Simulation summary

* H at an interstitial site in amorphous In-Hf-Zn oxide (In:Hf:Zn = 3:1:2 at. ratio), mean value over the sites: HSE06 (relaxed in HSE06) (remark: a learned potential made the glass; not checked against measurements; some of its traps are shallow in r2SCAN, and may ionise in a larger cell) energy as a hydroxyl beside two trapped electrons less that as a hydride (charge -1) -0.34 eV
* H at an interstitial site in amorphous In-Sc oxide (In:Sc = 5:1 at. ratio), mean value over the sites: r2SCAN (remark: a learned potential made the glass; not checked against measurements; some of its traps are shallow in r2SCAN, and may ionise in a larger cell) energy as a hydroxyl beside two trapped electrons less that as a hydride (charge -1) -0.32 eV